Simulation summary

tetragonal intermetallic Nb$_{4}$VRu (P4/mmm), Cu at the Ru position ($\mathrm{Cu_{Ru}}$), 1 in every 4 substituted by PET-MAD-S 1.6 (machine-learned potential) → substitution energy E$_{sub}$ 1.23 eV
Ti5NbCo4 (P4/mmm) by GGA-PBEsol → atomic volume 13.5 Å³/atom
hexagonal intermetallic Mg$_{5}$Ni (P$\bar{6}$2m), Ca at the Mg position ($\mathrm{Ca_{Mg}}$) (next to 10 Mg and 2 Ni), 1 in every 30 substituted by r2SCAN meta-GGA → electronic DOS in a window of about ±0.4 eV centered on the Fermi energy 0.427 states/eV per atom
HfVS$_{2}$Se$_{2}$, Te at the Se position ($\mathrm{Te_{Se}}$) (next to 2 Hf and 1 V) in a sheet, 1 in every 12 substituted by GGA-PBEsol → unit-cell parameter a 3.461 Å, length of lattice vector b 6.004 Å, distance between the outermost atomic planes 3.365 Å, average distance from the dopant site to its 3 nearest neighbors 2.828 Å, per-atom area change ΔA/A$_{0}$ 0.415 %
monoclinic La$_{5}$YC$_{3}$Se$_{3}$ (Cm) by r2SCAN meta-GGA → E$_{f}$ -1.28 eV per atom
rhombohedral ordered Sn$_{0.1875}$Si$_{0.3125}$Ge$_{0.5}$ (R3m), Sb at the Ge position ($\mathrm{Sb_{Ge}}$) (site 5 of 8), 1 in every 24 substituted by DFT-LDA → electronic DOS in a window of about ±0.4 eV centered on the Fermi energy 0.157 states/eV per atom
trigonal LiLuSTe (P3m1), (11$\bar{2}$0) facet, 6.1 Å thin film by r2SCAN+D3(BJ)+SOC → ionization potential (IP) 5.12 eV
CaRuAsF (P4/nmm), (100) surface, 4.0 Å film by rev-vdW-DF2 → theoretical lowest direct band-gap energy E$_{dir}$ 0.304 eV